Formula, System, Theory, Remark, "+2/0 transition level depth below the conduction band edge, from the global-minimum site of each charge state [eV]"
an O vacancy in amorphous InGaZnO4 of low density (4.75 g/cm³), 168-atom sample no. 8, DD-PBE0, a learned potential made the glass; not checked against measurements; corrected for the glass's own relaxation, 0.78